Calculated properties

[one-shot HSE06 on r²SCAN+rVV10 orbitals and geometries] a free-standing (101) film of 6 cation layers cut from anatase (I41/amd) TiO2, 2×1 cell, bare, doped with 1 N for O and 1 F for O per 39 Å² cell, dopants in the second cation layer (remark: not checked against measurements): N incorporation energy from HF and NH₃ with H₂O formed = 1.403 eV per N
[PBEsol on r²SCAN+rVV10 geometries] polar o-phase (Pca21) HfO₂ (111) film with 6 layers of metal ions and vacuum on both sides, polar axis c, with 1 × (OH⁻ added on the positive face and H⁺ added on the negative face), doped with 2 N for O and 1 O vacancy per 45 Å² cell, dopants in the outermost cation layer at the polarization's positive face (remark: not checked against measurements; includes a lasting rearrangement of the host): energy of solution of nitrogen from NH₃, releasing H₂O = 1.938 eV per N
[r²SCAN on r²SCAN+rVV10 geometries] free-standing GeO₂(110) thin film (rutile, P42/mnm, 6 cation layers), 2×1 cell, bare, doped with 2 N for O and 1 O vacancy per 36 Å² cell, dopants in the outermost cation layer (remark: not checked against measurements): energy of solution of nitrogen from NH₃, releasing H₂O = 1.634 eV per N, Δ(E_vac,near − E_vac,far) on doping (faces near to and far from the dopants) = -0.33 eV
[LDA on r²SCAN+rVV10 geometries] a free-standing (110) film of 6 cation layers cut from rutile (P42/mnm) SnO2, 2×1 cell, bare, doped with 2 N for O and 1 O vacancy per 43 Å² cell, dopants in the second cation layer (remark: not checked against measurements): energy of solution of nitrogen from NH₃, releasing H₂O = 2.722 eV per N, Δ(E_vac,near − E_vac,far) on doping (faces near to and far from the dopants) = 0.16 eV
[LDA on r²SCAN+rVV10 geometries] polar o-phase (Pca21) Hf₀.₅Zr₀.₅O₂ (001) film with 6 layers of metal ions and vacuum on both sides, polar axis c, Hf and Zr in alternate planes, 1×2 cell, with 2 × (OH⁻ added on the positive face and H⁺ added on the negative face), doped with 1 N for O and 1 F for O per 53 Å² cell, dopants in the outermost cation layer at the polarization's positive face (remark: not checked against measurements; includes a lasting rearrangement of the host): N incorporation energy from HF and NH₃ with H₂O formed = 0.256 eV per N